First-principles data

Ca3RhCu3 (C2/m); r2SCAN meta-GGA; mean atomic volume 21.3 Å³ per atom
CdInBr2F (P21/m); r2SCAN+rVV10; mean atomic volume 27.3 Å³ per atom